| Formula | Symmetry | Functional | Lowest optical phonon at the zone centre (negative if imaginary) [cm⁻¹] |
|---|---|---|---|
| GeOTi₃ | Pm3̄m | SevenNet-0 (machine-learned potential) | 130.1 |